| crystal | symmetry | theory | cell volume per atom [Å³ per atom] |
|---|---|---|---|
| cubic titanium manganese iron nitride Ti₃Mn₂FeN | Fd3̄m | GGA-PBEsol | 11.8 |
| monoclinic SrCeMnCrO₆ | P2₁ | r2SCAN+U | 11.6 |